Calculated properties

When amorphous HfO₂–ZrO₂ (93 mol% HfO₂, 7 mol% ZrO₂) is calculated with r²SCAN+rVV10 (remark: a learned potential made the glass), the high-frequency dielectric constant is 4.43 and the ε_static is 20.5.

When amorphous Si₀.₆₉Mg₀.₃₁O₁.₁₂₇N₀.₃₇₆ is calculated with r²SCAN+rVV10 (remark: a learned potential made the glass), the high-frequency dielectric constant is 2.85 and the ε_static is 7.17.

When amorphous (HfO₂)₀.₇₄₃(Nb₂O₅)₀.₀₉₃(SiO₂)₀.₁₆₄ is calculated with r²SCAN+rVV10 (remark: a learned potential made the glass), the high-frequency dielectric constant is 4.11 and the ε_static is 17.2.

When amorphous (SiO₂)₀.₆₇₅(La₂O₃)₀.₂₅(ZrO₂)₀.₀₇₅ is calculated with r²SCAN+rVV10 (remark: a learned potential made the glass), the high-frequency dielectric constant is 3.21 and the ε_static is 13.1.

We ran r²SCAN+rVV10 on amorphous Si₀.₉₃Zr₀.₀₇O₀.₅₈N₀.₉₄₇ (remark: a learned potential made the glass) and found that its high-frequency dielectric constant is 3.60 and its ε_static is 7.74.

We ran r²SCAN+rVV10 on amorphous (Nb₂O₅)₀.₃₄₈(HfO₂)₀.₄₃₅(Ta₂O₅)₀.₁₀₁(TiO₂)₀.₁₁₆ (remark: a learned potential made the glass) and found that its high-frequency dielectric constant is 4.40 and its ε_static is 21.3.

When amorphous (SiO₂)₀.₆₁(Al₂O₃)₀.₁₈₈(Li₂O)₀.₁₁(BaO)₀.₀₉₁ is calculated with r²SCAN+rVV10 (remark: a learned potential made the glass), the high-frequency dielectric constant is 2.47 and the ε_static is 6.93.

We ran r²SCAN+rVV10 on amorphous Ta38Ga37Ti25 oxide (remark: a learned potential made the glass) and found that its high-frequency dielectric constant is 4.21 and its ε_static is 17.9.

We ran r²SCAN+rVV10 on amorphous Ge₁₉Si₂₂As₂₉Se₃₀ (remark: a learned potential made the glass) and found that its high-frequency dielectric constant is 11.0 and its ε_static is 17.1.

We ran r²SCAN+rVV10 on amorphous Ge46Se54 (remark: a learned potential made the glass) and found that its high-frequency dielectric constant is 10.2 and its ε_static is 20.1.

We ran r²SCAN+rVV10 on amorphous (La₂O₃)₀.₄₀₈(HfO₂)₀.₅₉₂ (remark: a learned potential made the glass) and found that its high-frequency dielectric constant is 4.25 and its ε_static is 24.0.

When amorphous (Ta₂O₅)₀.₃₉₈(TiO₂)₀.₄₃₈(Al₂O₃)₀.₁₂₅(Nb₂O₅)₀.₀₃₉ is calculated with r²SCAN+rVV10 (remark: a learned potential made the glass), the high-frequency dielectric constant is 4.30 and the ε_static is 18.8.

We ran r²SCAN+rVV10 on amorphous (ZnO)₀.₄₂(SnO₂)₀.₂₇(WO₃)₀.₁₈(SiO₂)₀.₁₃ (remark: a learned potential made the glass) and found that its high-frequency dielectric constant is 3.73 and its ε_static is 11.9.

We ran r²SCAN+rVV10 on amorphous (TiO₂)₀.₆₇(SiO₂)₀.₂₁(HfO₂)₀.₁₂ (remark: a learned potential made the glass) and found that its high-frequency dielectric constant is 4.50 and its ε_static is 18.4.

When amorphous Sb27Ge8Se57Te8 is calculated with r²SCAN+rVV10 (remark: a learned potential made the glass), the high-frequency dielectric constant is 9.94 and the ε_static is 21.8.

We ran r²SCAN+rVV10 on amorphous In57Hf25Al18 oxide (remark: a learned potential made the glass) and found that its high-frequency dielectric constant is 4.02 and its ε_static is 15.5.